Simulation summary

With DFT-PBE, we obtain for the (11-20) surface of MoRu (P-6m2) (5.5 Å film) a work function of 4.38 eV.

Calculations on the (0001) surface of hexagonal diamond Sn (P63/mmc) (11.6 Å film, hydrogen-capped) with RPBE (remark: doubtful) yield a work function of 4.44 eV.